Computed values

barium manganese platinum oxide (BaMnPtO6) (P312), (11-20) facet, 5.1 Å thick by TASK -> electron affinity 5.7 eV